Calculated properties

Q: What does GGA-PBE give for CdIn2 in Fm-3m, no. 225 (keeping the AuIn2 lattice)?
A: The DOS within ~0.2 eV of E_F is 0.366 states/eV per atom, the Fermi velocity averaged over the Fermi surface is 13.40 10⁵ m/s, the orientationally averaged unscreened plasma frequency is 8.225 eV and the mean ρ_0 × λ over crystal directions is 9.620 10⁻¹⁶ Ω m².

Q: What does GGA-PBE give for ScTaMo2 in P2/m (-1% biaxial strain in the (001) plane)?
A: The DOS within ~0.2 eV of E_F is 0.930 states/eV per atom, the Fermi velocity averaged over the Fermi surface is 4.237 10⁵ m/s, the total energy per atom referenced to zero strain is 3.012 meV atom⁻¹ and the mean in-plane stress σ_∥ (positive = tensile) is -2.720 GPa.

Q: What does LDA give for hcp thulium in P63/mmc, no. 194 (+3% (0001) biaxial strain) (remark: doubtful: the result may have an error that comes from the set-up or the analysis)?
A: The DOS within ~0.2 eV of E_F is 10.77 states/eV per atom, the Fermi velocity averaged over the Fermi surface is 0.335 10⁵ m/s and the spin polarization near the Fermi level is -90.54 %.

Q: What does GGA-PBEsol give for tetratantalum hafnium pentacarbide in C2/m, no. 12 (under uniaxial strain of -1.6% in the [010] direction)?
A: The DOS within ~0.2 eV of E_F is 0.269 states/eV per atom, the total energy per atom referenced to zero strain is 4.802 meV atom⁻¹ and the uniaxial tensile stress (negative in compression) is -8.582 GPa.

Task: estimate the WC result for Pd3Au3Sn2 in R-3m, no. 166.
Answer: DOS within ~0.2 eV of E_F 0.417 states/eV per atom

Task: estimate the r²SCAN result for a two-dimensional structure of GaSbTe3.
Answer: DOS within ~0.2 eV of E_F 0.339 states/eV per atom

Task: estimate the LDA result for Pt3SSe5 in P3m1, no. 156.
Answer: DOS within ~0.2 eV of E_F 0.231 states/eV per atom

Q: What does revPBE give for TaNiSi in F-43m (on the lattice of VNiSi)?
A: The DOS within ~0.2 eV of E_F is 0.644 states/eV per atom, the Fermi velocity averaged over the Fermi surface is 4.239 10⁵ m/s and the highest spin magnetic moment among all atomic sites is 0.000 μB.

Task: estimate the GGA-PBE result for W4N3 in I4/mmm, no. 139.
Answer: DOS within ~0.2 eV of E_F 0.690 states/eV per atom

Task: estimate the AM05 result for TiWRu2 in P4/mmm, no. 123.
Answer: DOS within ~0.2 eV of E_F 0.712 states/eV per atom and Fermi velocity averaged over the Fermi surface 4.520 10⁵ m/s

Task: estimate the optB86b-vdW result for HfSnTe3S in Pm, no. 6 (remark: doubtful).
Answer: DOS within ~0.2 eV of E_F 0.223 states/eV per atom

Task: estimate the SCAN result for Nb2S3Se in Pm, no. 6.
Answer: DOS within ~0.2 eV of E_F 0.758 states/eV per atom